Computed values

## decomposition of surface-bound CH₃CH₂OH to surface-bound CH₂CH₂OH and H on Ru(0001) with 2.9 coadsorbed CH₂CHCH₂ per nm², supercell area of 1.02 nm²
rev-vdW-DF2 results
dTS(C-H), breaking bond: 1.50 Å
ν_imag of the transition state (magnitude, slab frozen): 951 1/cm
total net Bader charge of the adsorbed species in the TS geometry: -0.16 e
ΔE_ZPE‡ for the forward reaction: -0.14 eV